DFT results

When polar orthorhombic (Pca21) HfO2 with Gd on 6.25% of the cation sites and compensating vacancies on 1.56% of the O sites (coherent with the (111) plane of the polar phase at +3% biaxial strain, in its own most stable orientation, one SQS supercell (Hf30Gd2O63)) is calculated with r2SCAN+rVV10, the mean Bader charge of Gd is 2.21 e, the mean Bader charge of Hf is 2.73 e and the mean Bader charge of O is -1.37 e.